r2SCAN-D4//ωB97X-D3(BJ) run on gas-phase dissociative electron attachment e⁻ + As(OMe)3 → As(OMe)2 + OCH3⁻ (remark: not checked against measurements) finished: thermochemical threshold Eth(0 K) = 1.71 eV
PBEsol run on wurtzite AlN with Zn on 8.33% of the cation sites and Si on 8.33% of the cation sites, (0001) film at +3% biaxial strain, one quasi-random Al40Zn4Si4N48 cell, single domain (remark: not checked against measurements) finished: elastic stiffness constant C11 = 318 GPa, elastic stiffness constant C12 = 95 GPa, elastic stiffness constant C13 = 104 GPa, elastic stiffness constant C33 = 267 GPa, elastic stiffness constant C44 = 114 GPa
HSE06 on r2SCAN geometries run on low-density non-crystalline InGaZnO4 (mass density 4.75 g/cm³), In atom (bonded to 5 O; 2.92 Å from the defect) at interstitial H (charge -1; as a hydroxyl; nearest metals Ga at 2.6 Å, In at 2.9 Å, In at 3.0 Å, Ga at 3.8 Å and Zn at 3.8 Å) (remark: such values missed their lab check, which had only other elements; a learned potential made the glass; metals trap two of the electrons, and in HSE06 such forms are almost never as stable as charge +1) finished: ¹¹⁵In nuclear quadrupole coupling constant (C_Q) = 152 MHz
rev-vdW-DF2 run on I adatom on the Si-terminated (111) surface of CoSi2 (remark: this method missed its lab check) finished: energy of adsorption (negative = exothermic) = -2.52 eV, formation energy (reference species: HI(g), H2(g)) = -1.39 eV
ωB97M-V/C-PCM//B3LYP-D4 with no outer waters and a literature proton hydration energy run on the aqueous equilibrium [Pb(C3H4N2)(H2O)3]²⁺ ⇌ [Pb(C3H4N2)(OH)(H2O)2]⁺ + H⁺, ligand, in any protonation state: imidazole (remark: the same calculation in ωB97M-V/SMD missed its lab check) finished: negative base-10 logarithm of the acid dissociation constant at 25 °C = 1.0
PBEsol run on antipolar orthorhombic (Pbca) HfO2 with Si on 6.25% of the cation sites, stress-free, one quasi-random Hf30Si2O64 cell (remark: not checked against measurements) finished: energy referenced to the polar Pca21 structure = 14.4 meV per formula unit
HISS run on bixbyite In2O3 (space group Ia-3), missing indium atom, In site surrounded by 6 O atoms averaging 2.19 Å away, m_tot(q = -1) = 0 μB, m_tot(q = -2) = 1 μB, q = -1 not in its ground-state configuration (remark: one charge is never the lowest (negative U); a lower electronic state was found; one vibration describes it poorly; from an extrapolated curve; such values missed their lab check) finished: Huang–Rhys factor on the q = -2 potential energy surface, starting from the q = -1 structure = 95
LDA on r2SCAN+rVV10 geometries run on freestanding (111)-oriented monoclinic ZrO2 (P21/c) thin film with a thickness of 5 cation layers, H2O adsorbed on both faces, 6 per 49 Å² on each (remark: not checked against measurements; some molecules are loosely bound and turn easily; sensitive to the arrangement of H) finished: size of the vacuum-level shift from one face to the other = 0.01 eV
r2SCAN+rVV10 run on a-SiO2 with an OH site density of 4.1 sites/nm², reaction APTES → C9H22NO3Si* + H* (by N-H scission, opening one of the surface's Si-O bonds; APTES = (3-aminopropyl)triethoxysilane), surface cell area 1.45 nm² (remark: one patch of a glass that a learned potential made; the slab has a lower form) finished: dTS(H–O) of the bond formed in the reaction = 1.32 angstrom, dTS(N–Si) of the bond formed in the reaction = 1.78 angstrom, dTS(N–H) of the bond cleaved in the reaction = 1.22 angstrom, dTS(O–Si) of the bond cleaved in the reaction = 2.53 angstrom, lower bound on the imaginary frequency of the transition state = 818 1/cm
r²SCAN run on diamond cubic Si (space group Fd-3m), S on Si's site next to interstitial O, charge +2, Cs symmetry, local vibrational mode: the highest of 2, an asymmetric Si-O-Si stretch finished: vibrational frequency in the harmonic approximation = 1110 1/cm, harmonic mode frequency ω (64-site supercell, Brillouin zone sampled at one point) = 1124 1/cm, harmonic wavenumber after ¹⁶O → ¹⁸O isotopic substitution of the defect's oxygen = 1060 1/cm, ω_harm (²⁸Si → ³⁰Si at one Si 1.60 Å from defect O) = 1104 1/cm
PBEsol run on Hf0.5Zr0.5O2 (polar orthorhombic Pca2₁) doped with Ga on 12.5% of the cation sublattice and charge-balanced by vacancies on 3.12% of O sites, (001)-oriented film, ε = -2% (biaxial), one Hf14Zr14Ga4O62 special quasirandom structure, monodomain, x1 along the long cell axis, x3 along P referenced to fluorite (remark: not checked against measurements) finished: piezoelectric tensor element e33 = -1.09 C/m2, piezoelectric tensor element e31 = -1.13 C/m2, piezoelectric tensor element e32 = -1.82 C/m2, piezoelectric tensor element e15 = -0.07 C/m2, piezoelectric tensor element e24 = 0.71 C/m2
scalar-relativistic r2SCAN run on pair of neutral Be and Mo atoms in vacuum, lowest-energy state found, separate α and β spatial orbitals finished: mean-square total spin ⟨S²⟩ at a distance of 0.1 Å = 2.00, mean-square total spin ⟨S²⟩ at a distance of 0.125 Å = 2.00, mean-square total spin ⟨S²⟩ at a distance of 0.15 Å = 2.00, mean-square total spin ⟨S²⟩ at a distance of 0.2 Å = 2.00, mean-square total spin ⟨S²⟩ at a distance of 0.25 Å = 2.00, mean-square total spin ⟨S²⟩ at a distance of 0.3 Å = 2.00
r²SCAN run on a-GaZnO (Ga:Zn = 2:1), O atom (bonded to 2 Ga and 1 Zn; 2.76 Å from the defect) at an O vacancy (charge +2; the missing O was bonded to 2 Ga and 2 Zn; nearest metals Ga at 1.8 Å, Zn at 2.3 Å, Zn at 2.6 Å, Ga at 2.6 Å and Zn at 3.0 Å) (remark: such values missed their lab check; a learned potential made the glass; includes a lasting rearrangement of the glass) finished: nuclear quadrupole coupling constant C_Q of ¹⁷O = 6.39 MHz, EFG asymmetry parameter η = 0.54
ωB97X-D3(BJ) run on gaseous Cu(acac)2⁺, triplet, cation of: bis(acetylacetonato)copper (remark: a ground state's spin is unsure) finished: Hirshfeld charge of the copper atom = 0.68 e, least positive Hirshfeld charge on one acetylacetonato ligand = -0.13 e, most positive Hirshfeld charge on one acetylacetonato ligand = 0.45 e, Hirshfeld Nα − Nβ for the Cu atom = 0.68, lowest Hirshfeld spin population on one acetylacetonato ligand = 0.27, highest Hirshfeld spin population on one acetylacetonato ligand = 1.05
HSE06 run on free-standing Janus WSSe ML (2H) containing Se at one W site (remark: such sites, shapes and spins missed their lab check) finished: net spin polarization N_↑ − N_↓ in the +1 charge state = 1 μB, net spin polarization N_↑ − N_↓ in the -1 charge state = 1 μB, net spin polarization N_↑ − N_↓ in the -2 charge state = 0.0 μB
transition-state theory on rev-vdW-DF2//r2SCAN+rVV10 run on clean W(110) surface, reaction Hf(NMe2)4 → C8H23HfN4* + H* (by C-H scission; Hf(NMe2)4 = tetrakis(dimethylamido)hafnium) at a full inhibitor layer of methanethiol (bound by MeSH → CH3S* + ½ H2; 8.1 per nm²), less one molecule per cell,, cell footprint 1.48 nm², gas pressure set to 10 Pa (remark: not checked against measurements; an unconfirmed saddle; the reference layer relaxed to a lower form; with estimated vibrations) finished: Arrhenius activation energy for reaction from the adsorbed state (250 °C) = 2.52 eV, log10(k/s⁻¹) from the adsorbed state at 250 °C = -15.8, log10 of the reaction probability per impingement at T = 250 °C = -29.5
HSE06 on r2SCAN geometries run on amorphous In-Ga-Zn-O (In:Ga:Zn = 1:2:1), In atom (neighbours O at 2.12, 2.15, 2.17 and 2.27 Å; nearest metal Zn at 3.16 Å; 1.84 Å from the defect) with the most spin in its sphere at an O vacancy (charge +1; the missing O was bonded to 1 In and 2 Zn; nearest metals Zn at 1.8 Å, In at 1.8 Å, Zn at 1.9 Å, Ga at 3.5 Å and Ga at 3.7 Å) (remark: a learned potential made the glass; this form is never the stable one in HSE06) finished: s-orbital spin population in the atom's PAW sphere = 0.157 electrons, p spin population ρp inside the atom's PAW sphere = 0.068 electrons, d-orbital spin population in the atom's PAW sphere = 0.008 electrons
rev-vdW-DF2 run on N2O adsorbed on Ni(111) (remark: this method missed its lab check on binding energies) finished: Gibbs adsorption energy within the harmonic approximation at 200 °C and 10 Pa = 0.57 eV, Gibbs adsorption energy within the harmonic approximation at 300 °C and 10 Pa = 0.82 eV, Gibbs adsorption energy within the harmonic approximation at 400 °C and 10 Pa = 1.07 eV
HSE06 ΔSCF on r2SCAN+rVV10 geometries run on a-Al2O3 (7.2 F/nm²), surface Al atom (bonded to F and 4 O; 2.0 Å below the surface's top heavy atom) (remark: its lab check passed, but had no case like this; one small patch, and a learned potential made the glass; the surface is metastable, as it has a lower form) finished: XPS chemical shift of Al 2p3/2 from the substrate component = 0.90 eV
optB88-vdW//rev-vdW-DF2 run on the reaction Co(EtCp)2(g) + 2 Al(CH3)2Cl(g) + 11/2 H2(g) → CoAl(s) + Al(CH3)Cl2(g) + 7 C2H4(g) + 2 CH3(g) + CH4(g) (remark: this method missed its lab check, putting depositions too far uphill) finished: electronic energy change of the reaction, ΔE = 3.68 eV, reaction free energy ΔG(T = 200 °C, pi = 1 bar for each gas) = 1.72 eV, reaction free energy ΔG(T = 300 °C, pi = 1 bar for each gas) = 1.22 eV, reaction free energy ΔG(T = 400 °C, pi = 1 bar for each gas) = 0.75 eV
transition-state theory on r2SCAN+rVV10 run on bare Mo(110), reaction C5H13O2Si* → C3H7* + C2H6O2Si* at a full inhibitor layer of trimethoxy(propyl)silane (bound by Si(nPr)(OMe)3 → SiC5H13O2* + CH2O* + ½ H2; 2.0 per nm²), 1.54 nm² cell (remark: this method missed its lab check on layers' densities and losses; a higher saddle may lie on the way; other bonds change too; the products may lie far above their lowest places) finished: log10(k_−1/s⁻¹) for the reverse step at 250 °C = 7.6
RPBE//rev-vdW-DF2 run on the reaction Si(CH3)(N(C(CH3)(NCH3))(CH3))* → SiN(C(CH3)(NCH3))(CH3)* + CH3* on Co(0001) (remark: not checked against measurements) finished: reaction energy at infinite separation of the adsorbed species = 0.22 eV
r2SCAN with semicore states run on amorphous In-Ga-Zn oxide (In:Ga:Zn = 3:2:1), In atom (bonded to 5 O at 2.07 to 2.23 Å), defect-free, quenched sample 1 (remark: such values missed their lab check, which had only other elements; a learned potential made the glass; the sign means little, as η is near 1) finished: ¹¹⁵In nuclear quadrupole coupling constant (C_Q) = 278 MHz
PBE0-D3(BJ) run on gas-phase reaction Co(Me-amd)3 → Co(Me-amd)2 + Me-amd, Me-amd: N,N'-dimethylacetamidinato (remark: not checked against measurements; the functionals disagree widely; a ground state's spin is unsure) finished: bond-breaking enthalpy at 298 K = 157.3 kJ/mol, reaction entropy at 298 K and 1 bar = 224 J/(mol K)